DFT results

ωB97M-V//ωB97X-D3(BJ) predicts that the gas-phase dissociation HfCp2Cl⁻ → HfCpCl + Cp⁻ (remark: not checked against measurements; a ground state's spin is unsure; spin-contaminated) has a dissociation energy at 0 K of 3.12 eV.
r²SCAN predicts that an O atom (bonded to 1 In, 1 Ga and 1 Zn; 3.58 Å from the defect) at an O vacancy holding one H (charge -1; as H on metal; the missing O was bonded to 2 In, 1 Ga and 1 Zn; nearest metals Ga at 1.8 Å, In at 1.9 Å, Zn at 2.6 Å, In at 3.0 Å and Ga at 3.6 Å) in In-Ga-Zn oxide (amorphous, 1:3:2 metal atomic ratio) (remark: not checked against measurements; a learned potential made the glass; it may ionize in a larger cell; metals trap two of the electrons, and in HSE06 such forms are almost never as stable as charge +1; without the cell's charged background, about 0.2 eV higher per unit of positive charge; with the core hole its sign may differ) has an initial-state O 1s core-level binding energy shift relative to the O average in the defect-free film of -0.56 eV and an O 1s BE shift (initial state only, same atom, defective minus pristine) of -0.41 eV.
r2SCAN+rVV10 predicts that HCl adsorption on chlorinated monoclinic HfO2(-111) bearing 2.3 μ1-Cl and 6.9 μ2-Cl per nm² (non-dissociative adsorption, θ = 0.76 nm⁻²) has a shortest H···Cl hydrogen-bond distance in Cl-H···Cl, adsorbate as donor of 2.26 Å and a largest Cl-H bond length change upon adsorption of 0.019 Å.
LAK + Boltzmann transport gives fcc Rh(111) with a single O adatom per supercell (in-plane cell area 100 Å²) (remark: the same calculation in r2SCAN missed its lab check) a 1 − p, with p the Fuchs specularity parameter (0 for specular reflection) of 0.803, a thickness-normalized surface resistivity contribution, Δρ·t per surface, thick film of 4.15 μΩ cm nm, an effective diffuse-scattering area per defect of 14.8 Å² and an added resistivity × thickness versus the clean surface, scaled to one defect per nm² of 0.77 μΩ cm nm.